| crystal | symmetry | method | τ_e at 2 eV (G₀W₀) [fs] | inelastic mean free path of electrons at 2 eV from one-shot GW [nm] | inelastic mean free path of electrons at 5 eV from one-shot GW [nm] | hot-hole lifetime at 2 eV (G0W0) [fs] | inelastic mean free path (IMFP) of 2 eV holes from G₀W₀ [nm] |
|---|---|---|---|---|---|---|---|
| WGe2 | Pnma | G0W0 from r2SCAN | 14.9 | 4.7 | 1.3 | 16.3 | 4.2 |